Sn3AgPt2Zr2Sc (Imm2); HSEsol; total magnetic moment per atom: 0.0 μ_B/atom